Within r2SCAN+rVV10 with HSE06 band edges, W(110) on SrO(110) (rock salt structure) is found to have an n-SBH of 0.57 eV.